DFT results

[PBEsol ΔSCF on r2SCAN+rVV10 geometries] bare Al(111), B atom (in B2H5; bonded to 4 H and B) of the adsorbed product of the step B2H6 → H* + B2H5* (B2H6 dissociates at its B-H bond), coverage 0.91 per nm² (remark: its lab check passed, but had no case like this; the product may have lower forms): core-level B 1s binding energy (from the Fermi level, calibrated to one measured line) = 189.61 eV
[PBEsol ΔSCF on r2SCAN+rVV10 geometries] clean AlN(10-10), B atom (bonded to 3 F, and to N of the surface) of intact adsorbed BF3, coverage = 1.08/nm2 (remark: its lab check passed, but had no case like this; at best metastable, as a reacted form is lower; a bond of the surface opens): core-level B 1s binding energy (from the vacuum level of the adsorbate-free surface, calibrated to one measured line) = 199.14 eV
[PBEsol ΔSCF on r2SCAN+rVV10 geometries] bare monoclinic HfO2(-111), B atom (bonded to 3 F, and to O of the surface) of intact adsorbed BF3, coverage 0.76 per nm² (remark: its lab check passed, but had no case like this): core-level B 1s binding energy (from the vacuum level of the adsorbate-free surface, calibrated to one measured line) = 199.15 eV
[HSE06 ΔSCF] Si(001)–SiO2 interface model 3, added B atom (bonded to 3 Si at 1.95 to 2.01 Å; 1.1 Å into the Si from the interface) at a Si dangling bond (backed by three Si, a centre of the Pb family) with B in place of the Si (charge -1; spin moment 1 μB; 1.1 Å into the Si from the interface) in a stack (remark: atoms' shifts narrowly missed their lab check; one small model of the interface; the mean of any spin-split line): core-level B 1s binding energy (from the valence band maximum of Si, calibrated to one measured line) = 186.30 eV